When SiO2 (Ibam) is calculated with r2SCAN, the lattice parameter a is 4.838 Å, the unit-cell edge length b is 10.76 Å, the cell parameter along the c axis is 8.932 Å, the density ρ is 2.575 g/cm³, the nearest-neighbor distance averaged over all atoms is 1.609 Å and the average distance between Si and its 4 nearest neighbours is 1.612 Å. Measurements on SiO2 (phase not stated) find a density of 2.6 g/cm³ (298 K).
We ran Hartree-Fock on Ni2Br3Cl (P1) (remark: doubtful: it includes the strain energy of another functional's geometry) and found that its ΔH_mix relative to NiCl₂ (P21/c) and NiBr₂ (P21/c) is 1.833 meV/atom.